With PBEsol on HSE06 geometries, we obtain for an O vacancy (charge +2; 5.6 Å into the amorphous Hf0.5Zr0.5O2 from the interface; nearest its centre are Zr at 2.0 Å, O at 2.1 Å and O at 2.1 Å) in a stack of amorphous SiO2 capped with amorphous Hf0.5Zr0.5O2 (remark: atoms' shifts narrowly missed their lab check; one small model of the interface; includes a wider rearrangement of the stack) an initial-state Zr 3d BE with the defect minus that without it, for one atom 2.7 Å from the defect center of -0.01 eV, an initial-state O 1s BE shift due to the defect for the atom with the lower of 2 distinct values 2.9 Å from its center of 0.10 eV, a defect-induced initial-state O 1s binding-energy shift for one atom 2.9 Å from the defect center (higher-valued of 2 site types at that distance) of 0.57 eV, an initial-state O 1s BE shift due to the defect for the atom with the lower of 2 distinct values 3.1 Å from its center of 0.10 eV, a defect-induced initial-state O 1s binding-energy shift for one atom 3.1 Å from the defect center (higher-valued of 2 site types at that distance) of 0.24 eV and an initial-state O 1s BE with the defect minus that without it, for one atom 3.3 Å from the defect center of 0.19 eV.